Computed values

Calculations on Cd5S4Cl2 (space group Cm) with DD-RSH-CAM with spin-orbit coupling yield a calculated bandgap energy of 3.32 eV.

Calculations on KClO4 (space group P6222) with DFT-r2SCAN yield an electronic contribution to the dielectric constant from r2SCAN of 1.86.

With r2SCAN+U+rVV10, we obtain for RbTiCl3 (space group R-3c) a calculated minimum vertical gap between the valence and conduction bands of 2.16 eV.

Measurements on C (diamond, Fd-3m) find a highest zone-centre phonon of 1332 cm⁻¹ (single crystal, Raman). Calculations on carbon (space group P6_3/mmc) with PET-MAD, harmonic (on a structure that the potential relaxed and DFT didn't) yield a MLIP-predicted lowest ω_opt(Γ) (< 0 if imaginary) of 13 cm^-1, a highest Γ-point phonon frequency without LO-TO splitting (machine-learning potential) of 1540 cm^-1, a lowest cell-doubling zone-boundary phonon frequency (MLIP, imaginary modes shown as negative) of 9 cm^-1, a largest imaginary phonon frequency from a machine-learning potential (given as negative, 0 if none) of 0 cm^-1, a highest phonon wavenumber calculated with a machine-learning force field of 1554 cm^-1 and an average phonon frequency from a machine-learning interatomic potential of 911 cm^-1.